Simulation summary

Compound, Space group, Functional, Theoretical energy gap [eV]
In₂MgSrZn, I4̄m2, r²SCAN+D3(BJ), 0.00